{"formula": "wurtzite CdO", "sg": "P63mc", "case": "(10-10) surface, 12.4 Å film", "xc": "r2SCAN", "ionization potential [eV]": 5.67}
{"formula": "Mg3SSe2", "sg": "P3m1", "case": "(11-20) slab, 4.1-Å-thick slab", "xc": "LDA", "ionization potential [eV]": 6.29}
{"formula": "NbMoReS6", "sg": "Cm", "case": "sheet, 3 layers", "xc": "PBE", "remark": "doubtful", "ionization potential [eV]": 5.21}
{"formula": "BaSeS", "sg": "Cc", "case": "(010) slab, 7.2-Å-thick slab", "xc": "PBE+D3(BJ)", "ionization potential [eV]": 3.67}
{"formula": "In5GaSe6", "case": "sheet", "xc": "PBE", "remark": "doubtful", "ionization potential [eV]": 5.87}
{"formula": "GeCSi4", "sg": "P-1", "case": "(110) slab, 9.2-Å-thick slab", "xc": "r2SCAN", "ionization potential [eV]": 4.94}
{"formula": "SiO2", "case": "(100) film, about 8 Å thick", "xc": "HSE06", "ionization potential [eV]": 9.40}
{"formula": "BN", "case": "S substituting for N in a sheet, 1 in 16", "xc": "PBE0+D4", "remark": "doubtful", "ionization potential [eV]": 3.51}
{"formula": "α-GeTe", "sg": "R3m", "case": "(11-20) surface, 12.5 Å film", "xc": "revPBE", "ionization potential [eV]": 4.44}
{"formula": "ZnHgO2", "sg": "P3m1", "case": "(11-20) slab, 6.8-Å-thick slab", "xc": "r²SCAN+D4", "ionization potential [eV]": 6.36}
{"formula": "GeSi5", "sg": "P3m1", "case": "(11-20) slab, H-terminated 7.8 Å slab", "xc": "PBE", "ionization potential [eV]": 4.72}
{"formula": "BiSbSeTe2", "sg": "R3m", "case": "two-dimensional crystal, 1L nanosheet", "xc": "r²SCAN+D3(BJ)", "remark": "doubtful", "ionization potential [eV]": 5.40}